DFT results

| Compound | Symmetry | Method | Result |
|---|---|---|---|
| YSc2PtAu2In3 | #38 | DFT-r2SCAN | closest Pt–In contact distance 2.71 Å; closest Au–In contact distance 2.77 Å; closest Sc–Au contact distance 2.97 Å; closest Y–Au contact distance 3.03 Å |
| La4NiSn2 intermetallic | #11 | DFT-r2SCAN | closest La–Ni contact distance 2.54 Å; closest Ni–Sn contact distance 2.57 Å; closest La–Sn contact distance 3.32 Å |
| cesium lead fluoride (Cs4PbF6) | #167 | DFT-r2SCAN | closest Pb–F contact distance 2.45 Å; closest Cs–F contact distance 2.95 Å |
| low-cristobalite AlPO4 | C2221 | DFT-r2SCAN | closest P–O contact distance 1.53 Å; closest Al–O contact distance 1.74 Å |
| RbLiPaSe3 | Cmcm | r²SCAN+rVV10 | closest Li–Se contact distance 2.52 Å; closest Pa–Se contact distance 2.87 Å; closest Rb–Se contact distance 3.45 Å |
| TiVMoMn intermetallic | #216 | DFT-r2SCAN | closest Ti–Mn contact distance 2.66 Å; closest Ti–Mo contact distance 2.66 Å; closest V–Mo contact distance 2.66 Å |
| HfZn16 intermetallic | #63 | DFT-r2SCAN | minimum Zn–Zn interatomic distance 2.48 Å; closest Hf–Zn contact distance 2.79 Å |
| strontium nickel germanide (SrNi4Ge2) | #140 | DFT-r2SCAN | minimum Ni–Ni interatomic distance 2.36 Å; closest Ni–Ge contact distance 2.45 Å; closest Sr–Ni contact distance 2.98 Å |